| Formula | Space group | Theory | Remark | Enthalpy of formation [eV/atom] |
|---|---|---|---|---|
| LaYS2 | P4/mmm | r2SCAN+rVV10 | - | -2.39 |
| KAuO2 | Cmcm | RPA@r2SCAN | - | -0.84 |
| InGa4Sb3P2 | Imm2 | DFT-PBEsol | - | -0.16 |
| Sc2HfRu3Si3 | Amm2 | AM05 | - | -0.97 |
| Na2LiMoF6 | Fm-3m | DFT-HSE06 | - | -2.73 |
| LiFeHf2O6 | R3 | DFT-PBEsol | doubtful: two programs disagree under PBEsol | -2.65 |
| LuPdCuSn | F-43m | PET-MAD-S 1.6 (machine-learned potential) | - | -0.63 |
| Mg3Cu6Al2Ga | C2/m | DFT-r2SCAN | - | -0.13 |
| Ba2SrCa7Mg2 | I4mm | DFT-PBEsol | - | 0.00 |
| Zr4AgAl3 | I4/mmm | r2SCAN+D3(BJ)-ATM | - | -0.37 |
| BaAuIn2Si | I4mm | DFT-r2SCAN | - | -0.54 |
| W3VC2N2 | R-3m | PET-OMat-S (machine-learned potential) | - | -0.08 |
| BeMgCd2TeSe3 | Cm | AM05 | - | -0.66 |
| SrBa3S4 | Cmmm | MACE-MPA-0 (machine-learned potential) | - | -2.09 |
| In3AlSbP3 | Pmm2 | DFT-r2SCAN | - | -0.37 |
| In3GaN3Sb | Pm | DFT-PBEsol | - | 0.18 |
| Mo8SiGe3 | P422 | r2SCAN-L | - | 0.00 |
| CdHg4S2Se3 | Imm2 | DFT-r2SCAN | - | -0.34 |
| In2Ga4AsP3Sb2 | C2 | PET-OMat-S+D3(BJ) (machine-learned potential) | - | -0.17 |
| W8Pd | I4/mmm | DFT-PBEsol | - | 0.16 |
| AgPN2 | I-42d | BLYP | - | -0.01 |
| Ta4NbN5 | P-6m2 | DFT-HSE06 | - | -1.29 |
| BaCoRhGe2 | I-4m2 | DFT-HSE06 | doubtful: it includes the strain energy of another functional's geometry | -0.50 |
| Sr2Pt2InSi | P4mm | DFT-HSE06 | - | -0.74 |
| Hf6Mo3TlIn2 | Cmmm | DFT-r2SCAN | - | -0.22 |
| Sn2TiS6 | C2/m | rev-vdW-DF2 | - | -0.77 |
| MgTiCu4 | Cmmm | r2SCAN+SOC | - | -0.08 |
| CdSn4Te5 | I4/mmm | optB88-vdW | doubtful: it includes the strain energy of another functional's geometry | -0.31 |
| YSc3Pd4 | P4/mmm | MS-B86bl | doubtful: it includes the strain energy of another functional's geometry | -0.91 |
| Ba2HfZrP4 | P2/m | DFT-PBEsol | - | -1.18 |
| SbTe2 | C2/m | DFT-HSE06 | - | -0.04 |
| Ti2TaLi | P4/mmm | DFT-HSE06 | doubtful: it includes the strain energy of another functional's geometry | 0.28 |